the Li$_2$SrBr$_4$(110) surface (space group #91) was studied in DFT-r2SCAN, where its ionisation energy equals 6.92 eV.

the BAs(11$\bar{2}$0) surface (space group #186) was studied in r²SCAN+rVV10, where its ionisation energy equals 5.36 eV.

the HgBe$_3$Te$_4$(102) surface (space group #121) was studied in r²SCAN+rVV10, where its ionisation energy equals 5.49 eV.

Within r²SCAN+U, the NaLi$_3$MoO$_5$(010) surface (space group #2) is found to have an ionisation energy of 4.84 eV.

the Na$_2$AgSb(100) surface (space group #63) was studied in DFT-r2SCAN, where its ionisation energy equals 2.89 eV.

Within DFT-r2SCAN, the (110) surface of NaCuO2 (space group Cmcm) is found to have an ionisation energy of 4.71 eV.

Within DFT-r2SCAN, the Ta$_3$O$_7$I(010) surface (space group #63) is found to have an ionisation energy of 5.81 eV.

the K$_3$SbS$_3$(100) surface (space group #198) was studied in r²SCAN+rVV10, where its ionisation energy equals 4.22 eV.

Within DFT-r2SCAN, the Li$_2$Zn$_3$SnS$_6$(001) surface (space group #113) is found to have an ionisation energy of 4.95 eV.

Within r²SCAN+rVV10, the (001) surface of BaSnF4 (space group P4/nmm) is found to have an ionisation energy of 5.95 eV.

Within DFT-r2SCAN, the Mg$_2$SeS(010) surface (space group #59) is found to have an ionisation energy of 5.90 eV.

Within DFT-r2SCAN, the Sn$_2$B$_2$O$_7$(11$\bar{1}$) surface (space group #12) is found to have an ionisation energy of 7.70 eV.

the MgSi$_2$C$_2$(0001) surface (space group #166) was studied in DFT-r2SCAN, where its ionisation energy equals 3.34 eV.

the LiMnPd$_{14}$S$_{16}$(10$\bar{1}$) surface (space group #5) was studied in DFT-r2SCAN, where its ionisation energy equals 5.69 eV.

the Ca$_2$Ti$_3$O$_8$(31$\bar{1}$) surface (space group #12) was studied in DFT-r2SCAN, where its ionisation energy equals 6.91 eV.

Within DFT-r2SCAN, the (110) surface of Cu3TaSe2S2 (space group Cmm2) is found to have an ionisation energy of 4.73 eV.

Within DFT-r2SCAN, the Mg$_2$TiO$_3$(11$\bar{2}$0) surface (space group #160) is found to have an ionisation energy of 3.20 eV.

The (0001) surface of AlSbO3 (space group P6322) was studied in r²SCAN+rVV10, where its ionisation energy equals 5.39 eV.

the MgZrN$_2$(001) surface (space group #141) was studied in DFT-r2SCAN, where its ionisation energy equals 4.06 eV.

Within DFT-r2SCAN, the Rb$_2$Cu$_2$ThS$_4$(001) surface (space group #12) is found to have an ionisation energy of 1.61 eV.

Within DFT-r2SCAN, the Sr$_2$ZrTiN$_4$(001) surface (space group #129) is found to have an ionisation energy of 2.88 eV.

the Si$_3$O$_6$S(100) surface (space group #4) was studied in DFT-r2SCAN, where its ionisation energy equals 5.69 eV.

The (001) surface of CrAsO3 (space group Pnma) was studied in r²SCAN+U, where its ionisation energy equals 5.81 eV.

the Sc$_2$MgZrAs$_4$(100) surface (space group #139) was studied in DFT-r2SCAN, where its ionisation energy equals 4.44 eV.